HSE06 gives tetragonal Hf-Zr-Ru-Zn compound HfZrRuZn [I4/mmm, tetragonal] (keeping the HfNbRuZn lattice) a wavenumber of the lowest-lying optical phonon at the Brillouin zone centre (negative if imaginary) of 104.5 cm-1. r2SCAN gives BaCa2ZnO4 [Cmmm] an electron band mass of 0.68 m₀. EAM (force field) predicts that tetragonal Pd-Au-Ag compound PdAuAg [I4mm, tetragonal] has a wavenumber of the lowest-lying optical phonon at the Brillouin zone centre (negative if imaginary) of 86.53 cm-1. HSE12s+SOC predicts that rhombohedral yttrium indium sulfide Y$_2$In$_2$S [R-3m, rhombohedral] (-1% equibiaxial strain in (0001)) has a theoretical band-gap energy of 0.0 eV. MACE-MPA-0 (machine-learned potential) gives HfCo2Cu [P4/mmm] (remark: without LO-TO splitting) a highest phonon wavenumber at q = 0 (without LO–TO splitting) of 222 cm-1. PET-OMat-S (machine-learned potential) predicts that orthorhombic Ba4AsBr5 [Immm] has a cell volume per atom of 42 A^3/atom. PBEsol+DMFT predicts that tetragonal Mn-Pt-Cu compound MnPtCu$_2$ [I4/mmm, tetragonal] (+3% [110] uniaxial strain) has a maximum long-time d-shell magnetic moment in the paramagnetic phase of 3.868 μ_B and a largest instantaneous d-electron local moment of 3.970 μ_B. PBEsol gives TaFe2Rh [I4/mmm] (on the lattice of CrFe2Rh) a mean nearest-neighbor separation of 2.550 Å and an average distance from the Ta site to its 12 nearest neighbors of 2.556 Å.